DFT results

RPBE on r2SCAN geometries run on Si3N4, struck N lattice atom, β-Si3N4 structure, off the threefold axes, bonded to 3 Si, 182-atom cell at 0 K, kicked along [-0.03 -0.1 0.13 1], 60° from pointing at a bonded neighbour, on a line that passes 0.3 Å from the Si atom 3.4 Å ahead, one trajectory after a recoil of 56.3 eV (remark: not checked against measurements) finished: total formation energy of the relaxed residual defects = 9.97 eV